Computed values

Compound, Case, Theory, Remark, Vertical emission energy for radiative capture of a hole by the defect in charge state -2 [eV]
m-hafnium dioxide, "W_i center, net spin 1 μB at charge -1 and 0 μB at charge -2", HSE06 hybrid DFT, the host also self-traps holes; such energies were too low in their lab check, 4.31